First-principles data

1. Zn₂SiO₄ in I4̄2d, Bi_{Zn} defect, 1/8 substitution: r2SCAN meta-GGA calculated widest DOS gap near the Fermi level E_F 3.215 eV, calculated HOMO-LUMO gap 0.000 eV; vs measured: undoped Zn2SiO4 (willemite, R-3): band gap 5.4 eV